| compound | symmetry | theory | remark | formation energy [eV per atom] |
|---|---|---|---|---|
| Zr2Zn | I4/mmm | DFT-PBEsol | - | -0.2 |
| Hf2LiIn | P4/mmm | DFT-PBEsol | - | 0.1 |
| K5H4Cl | #71 | DFT-HSE06 | - | -0.6 |
| ordered Ta0.5Nb0.5AsP | #2 | DFT-r2SCAN | - | -0.7 |
| Sr2In2O5 | #123 | DFT-r2SCAN | - | -2.3 |
| LiCu3 | #25 | rMS-RPBEl | doubtful: it includes the strain energy of another functional's geometry | 0.0 |
| LuInOSe2 | #129 | r2SCAN+D3(BJ)-ATM | - | -2.0 |
| TaW2N3 | #8 | DFT (LDA) | doubtful: it includes the strain energy of another functional's geometry | -0.9 |
| PtTe5 | #65 | optB88-vdW | - | -0.1 |
| Sr2ZnSbBi | #36 | PET-OMat-S (machine-learned potential) | - | -0.7 |
| Y2Co3RuP4 | #21 | DFT-r2SCAN | - | -1.0 |
| In4Al3N6As | R3m | DFT-HSE06 | - | -0.3 |